Calculations on CeNiB2O6 in R-3, #148 with r²SCAN+U yield a capacity on filling it with Li of 83 mAh/g.